DD-r2SCAN predicts that an aluminum atom occupying a tin lattice site neighboring a gallium atom occupying a tin lattice site in rutile O2Sn (in its lowest form at each charge) (remark: the supercell may bias an open shell's anisotropy; not checked against measurements) has a min eig(P_ij), elastic dipole tensor, q = -1, E_F − E_VBM = 0 (positive for expansion) of -21.6 eV, an intermediate principal value of the elastic dipole tensor (positive = expansive) for charge state -1, Fermi level at the VBM of -18.5 eV and a highest elastic dipole principal value for the defect with charge -1, Fermi level at the top of the valence band (expansion positive) of -8.1 eV.